Calculated properties

MACE-MPA-0 (machine-learned potential) gives MoFeSi₂ [P2₁] (remark: without LO-TO splitting) a highest optical phonon frequency at Γ of 398 cm⁻¹. MACE-MPA-0 (machine-learned potential) predicts that CsNa3O2 [C2/m] (remark: without LO-TO splitting) has a highest optical phonon frequency at Γ of 345 cm⁻¹. SevenNet-0 (machine-learned potential) gives NbTi₂Hf₂N₅ [Imm2] (remark: without LO-TO splitting) a highest optical phonon frequency at Γ of 526 cm⁻¹. PET-OMat-S (machine-learned potential) predicts that CdHgZnTe3 [Imm2] (remark: without LO-TO splitting) has a highest optical phonon frequency at Γ of 164 cm⁻¹. PET-OMat-S (machine-learned potential) gives NbTi₃N₄ [I4/mmm] (remark: without LO-TO splitting) a highest optical phonon frequency at Γ of 573 cm⁻¹. PET-OMat-S (machine-learned potential) gives AlGaSb₂ [Cm] (remark: without LO-TO splitting) a highest optical phonon frequency at Γ of 220 cm⁻¹. SevenNet-0 (machine-learned potential) gives TaNbW2Mo2 [Amm2] (remark: without LO-TO splitting) a highest optical phonon frequency at Γ of 198 cm⁻¹. GGA-PBE gives PdPtCo₂ [Pmmm] (remark: without LO-TO splitting) a highest optical phonon frequency at Γ of 216 cm⁻¹. PET-OMat-S (machine-learned potential) predicts that CrTiN₂ [P4/mmm] (remark: without LO-TO splitting) has a highest optical phonon frequency at Γ of 507 cm⁻¹. GGA-PBEsol gives NbTa₂C₃ [Immm] (remark: without LO-TO splitting) a highest optical phonon frequency at Γ of 644 cm⁻¹. PET-OMAD-S (machine-learned potential) predicts that SnGeSi4 [Imm2] (remark: without LO-TO splitting) has a highest optical phonon frequency at Γ of 457 cm⁻¹. PET-OMAD-S (machine-learned potential) gives BiPbRh [Ima2] (remark: without LO-TO splitting) a highest optical phonon frequency at Γ of 160 cm⁻¹. PET-OMat-S (machine-learned potential) predicts that Sc3InAlN5 [Imm2] (remark: without LO-TO splitting) has a highest optical phonon frequency at Γ of 655 cm⁻¹. GGA-PBE gives SnGe2SeTe2 [P3m1] (remark: without LO-TO splitting) a highest optical phonon frequency at Γ of 172 cm⁻¹. PET-OMat-S+D3(BJ) (machine-learned potential) gives PtSnS₂Se₂ [C2/m] (remark: without LO-TO splitting) a highest optical phonon frequency at Γ of 317 cm⁻¹. SevenNet-0 (machine-learned potential) gives SnMg₂SiN₄ [I4̄] (remark: without LO-TO splitting) a highest optical phonon frequency at Γ of 771 cm⁻¹. PET-MAD-S 1.6 (machine-learned potential) gives Cd₃Os₄Si₃ [C2/m] (remark: without LO-TO splitting) a highest optical phonon frequency at Γ of 403 cm⁻¹. MACE-MPA-0+D3(BJ) (machine-learned potential) gives BiSbSeTe₂ [Pm] (remark: without LO-TO splitting) a highest optical phonon frequency at Γ of 175 cm⁻¹.